Crystal & Case & Method & Remark & Result \\
\hline
amorphous In-Ga-Zn oxide (In:Ga:Zn = 2:2:1) & Ga atom (bonded to 5 O; 2.55 Å from the defect) at interstitial H (charge +1; as a hydroxyl; nearest metals Ga at 2.4 Å, Zn at 2.5 Å, Ga at 2.5 Å, Ga at 2.8 Å and In at 2.9 Å) & LAK on r2SCAN geometries & such values missed their lab check; a learned potential made the glass; includes a lasting rearrangement of the glass & ⁷¹Ga quadrupole coupling constant (C_Q) 15.5 MHz \\
amorphous mixed oxide of indium, gallium and zinc in the atomic proportions 1:2:1 & Ga atom (bonded to 4 O at 1.80 to 1.87 Å), quenched structure 4, no defects & r2SCAN & such values missed their lab check; a learned potential made the glass & ⁷¹Ga quadrupole coupling constant (C_Q) 11.6 MHz; quadrupolar asymmetry parameter η$_{Q}$ 0.68 \\
reduced-density amorphous InGaZnO$_{4}$ (ρ = 4.75 g cm⁻³) & Ga atom (bonded to 5 O at 1.85 to 2.06 Å), quenched structure 7, no defects & r2SCAN with semicore states & such values missed their lab check; a learned potential made the glass & ⁷¹Ga quadrupole coupling constant (C_Q) 8.7 MHz \\
amorphous In-Ga-Zn oxide (In:Ga:Zn = 5:1:6) & Ga atom (bonded to 5 O; 3.97 Å from the defect) at interstitial H (charge -1; as a hydroxyl; nearest metals Zn at 2.1 Å, In at 2.4 Å, Zn at 2.5 Å, Zn at 2.6 Å and Zn at 2.9 Å) & HSE06 on r2SCAN geometries & such values missed their lab check; a learned potential made the glass; the structure isn't a minimum in HSE06; it may ionize in a larger cell; metals trap two of the electrons, and in HSE06 such forms are almost never as stable as charge +1; includes a lasting rearrangement of the glass & ⁷¹Ga quadrupole coupling constant (C_Q) 10.5 MHz \\
amorphous In-Ga-Zn oxide (In:Ga:Zn = 3:1:1) & Ga atom (bonded to 4 O; to 5 O without the defect; 3.98 Å from the defect) at an O vacancy (charge 0; the missing O was bonded to 2 In and 1 Zn; nearest metals In at 2.0 Å, Zn at 2.1 Å, In at 2.6 Å, In at 2.7 Å and Ga at 3.4 Å) & r2SCAN & such values missed their lab check; a learned potential made the glass; it may ionize in a larger cell; the sign means little, as η is near 1 & ⁷¹Ga quadrupole coupling constant (C_Q) 13.4 MHz; quadrupolar asymmetry parameter η$_{Q}$ 0.93 \\
amorphous In-Ga-O with In:Ga = 1:2 & Ga atom (bonded to 5 O; 3.52 Å from the defect) at interstitial H (charge -1; as H on metal; nearest metals Ga at 1.8 Å, In at 1.9 Å, In at 2.7 Å, Ga at 2.9 Å and Ga at 3.4 Å) & LAK on r2SCAN geometries & such values missed their lab check; a learned potential made the glass; usually not the lowest form at this charge & ⁷¹Ga quadrupole coupling constant (C_Q) 23.9 MHz \\
amorphous Ga2O3 & Ga atom (bonded to 4 O; 3.98 Å from the defect) at an O vacancy (charge 0; the missing O was bonded to 3 Ga; nearest metals Ga at 1.5 Å, Ga at 1.7 Å, Ga at 2.2 Å, Ga at 3.3 Å and Ga at 3.5 Å) & r2SCAN & such values missed their lab check; a learned potential made the glass & ⁷¹Ga quadrupole coupling constant (C_Q) 23.1 MHz; quadrupolar asymmetry parameter η$_{Q}$ 0.55 \\
amorphous mixed oxide of indium, gallium and zinc in the atomic proportions 1:3:2 & Ga atom (bonded to 4 O; 3.98 Å from the defect) at an O vacancy holding one H (charge +1; as H on metal; the missing O was bonded to 1 Ga and 3 Zn; nearest metals Ga at 1.7 Å, Zn at 2.1 Å, Zn at 2.1 Å, Zn at 2.3 Å and Ga at 3.0 Å) & HSE06 on r2SCAN geometries & such values missed their lab check; a learned potential made the glass & ⁷¹Ga quadrupole coupling constant (C_Q) 6.8 MHz \\
amorphous mixed oxide of indium, gallium and zinc in the atomic proportions 10:1:1 & Ga atom (bonded to 4 O; 3.53 Å from the defect) at an O vacancy holding one H (charge +1; as H on metal; the missing O was bonded to 2 In, 1 Ga and 1 Zn; nearest metals In at 2.1 Å, Zn at 2.2 Å, In at 2.2 Å, Ga at 2.4 Å and In at 3.6 Å) & r2SCAN & such values missed their lab check; a learned potential made the glass & ⁷¹Ga quadrupole coupling constant (C_Q) -15.7 MHz; quadrupolar asymmetry parameter η$_{Q}$ 0.82 \\
amorphous mixed oxide of indium, gallium and zinc in the atomic proportions 1:1:4 & Ga atom (bonded to 4 O; 3.54 Å from the defect) at an O vacancy holding one H (charge -1; as H on metal; the missing O was bonded to 1 In and 3 Zn; nearest metals Zn at 1.6 Å, Zn at 1.8 Å, In at 2.0 Å, Zn at 2.1 Å and Zn at 3.5 Å) & HSE06 on r2SCAN geometries & such values missed their lab check; a learned potential made the glass; it may ionize in a larger cell; metals trap two of the electrons, and in HSE06 such forms are almost never as stable as charge +1 & ⁷¹Ga quadrupole coupling constant (C_Q) 10.9 MHz \\
amorphous mixed oxide of indium, gallium and zinc in the atomic proportions 2:1:1 & Ga atom (bonded to 4 O; to 5 O without the defect; 3.64 Å from the defect) at interstitial H (charge -1; as a hydroxyl; nearest metals Ga at 2.4 Å, Ga at 2.7 Å, In at 2.7 Å, Ga at 2.8 Å and Ga at 3.1 Å) & LAK on r2SCAN geometries & such values missed their lab check; a learned potential made the glass; the structure isn't a minimum in HSE06; it may ionize in a larger cell; metals trap two of the electrons, and in HSE06 such forms are almost never as stable as charge +1 & ⁷¹Ga quadrupole coupling constant (C_Q) 20.0 MHz \\
amorphous mixed oxide of indium, gallium and zinc in the atomic proportions 5:1:3 & Ga atom (bonded to 4 O; 3.81 Å from the defect) at an O vacancy (charge +2; the missing O was bonded to 3 In and 1 Zn; nearest metals In at 2.3 Å, In at 2.3 Å, Zn at 2.6 Å, In at 2.6 Å and In at 3.7 Å) & HSE06 on r2SCAN geometries & such values missed their lab check; a learned potential made the glass & ⁷¹Ga quadrupole coupling constant (C_Q) 13.0 MHz \\
amorphous Ga-Zn-O with Ga:Zn = 5:1 & Ga atom (bonded to 4 O; 3.82 Å from the defect) at interstitial H (charge +1; as a hydroxyl; nearest metals Ga at 2.4 Å, Ga at 2.6 Å, Ga at 2.6 Å, Ga at 2.8 Å and Ga at 3.4 Å) & r2SCAN & such values missed their lab check; a learned potential made the glass; includes a lasting rearrangement of the glass & ⁷¹Ga quadrupole coupling constant (C_Q) 21.5 MHz; quadrupolar asymmetry parameter η$_{Q}$ 0.62 \\
amorphous In-Ga-O with In:Ga = 1:1 & Ga atom (bonded to 5 O; 2.57 Å from the defect) at an O vacancy (charge +2; the missing O was bonded to 1 In and 2 Ga; nearest metals Ga at 2.3 Å, Ga at 2.3 Å, Ga at 2.6 Å, Ga at 2.8 Å and In at 3.1 Å) & LAK on r2SCAN geometries & such values missed their lab check; a learned potential made the glass & ⁷¹Ga quadrupole coupling constant (C_Q) -23.8 MHz \\
amorphous mixed oxide of indium, gallium and zinc in the atomic proportions 2:1:2 & Ga atom (bonded to 4 O; to 5 O without the defect; 3.83 Å from the defect) at interstitial H (charge -1; as a hydroxyl; nearest metals Zn at 2.3 Å, In at 2.5 Å, Zn at 2.5 Å, In at 2.6 Å and Ga at 2.7 Å) & LAK on r2SCAN geometries & such values missed their lab check; a learned potential made the glass; it may ionize in a larger cell; metals trap two of the electrons, and in HSE06 such forms are almost never as stable as charge +1; includes a lasting rearrangement of the glass & ⁷¹Ga quadrupole coupling constant (C_Q) 18.7 MHz \\
amorphous In-Ga-O with In:Ga = 2:1 & Ga atom (bonded to 5 O at 1.88 to 2.02 Å), quenched structure 2, no defects & r2SCAN with semicore states & such values missed their lab check; a learned potential made the glass; the sign means little, as η is near 1 & ⁷¹Ga quadrupole coupling constant (C_Q) 7.2 MHz \\